Computed values

| formula | symmetry | functional | lower of the donor d fraction at the top of the valence band and the acceptor d fraction at the bottom of the conduction band [%] |
|---|---|---|---|
| double perovskite Ba2MnMoO6 | Fm-3m | r²SCAN+U | 53 |
| Sr3MnNb2O9 | P321 | r²SCAN+U | 56 |
| MgMnTiO4 | Imma | r²SCAN+U | 46 |
| Li3FeNbO5 | P-1 | r²SCAN+U | 63 |
| MnZrV2O8 | C2/m | r²SCAN+U | 52 |
| LaMn2TaO6 | P21 | r²SCAN+U | 49 |
| LiCoVO4 | Imma | r²SCAN+U | 61 |
| FeMoO4 | Cmcm | r²SCAN+U | 52 |
| CsMnVO4 | F-43m | r²SCAN+U | 53 |
| MnTi(BO3)2 | R-3 | r²SCAN+U | 52 |
| CuMnVO4 | Cmcm | r²SCAN+U | 2 |
| Pb2MnWO6 | R-3 | r²SCAN+U | 53 |